Calculations on In3AlO6 [R-3] with Boltzmann equation in r²SCAN yield a ratio of coherence conductivity κ_c to total lattice thermal conductivity κ_L at 300 K (BTE with the r2SCAN functional) of 4.11 %, a lattice thermal conductivity anisotropy ratio κ_max/κ_min at 300 K (BTE, r2SCAN) of 1.21, a smallest principal value of the lattice thermal conductivity tensor at 300 K from the Boltzmann transport equation with r²SCAN of 11.21 W/m-K, a r2SCAN Boltzmann-equation mean phonon linewidth relative to frequency at 300 K of 1.67 % and a directionally averaged lattice contribution to the thermal conductivity at 300 K (DFT, r2SCAN) of 12.8 W/m-K.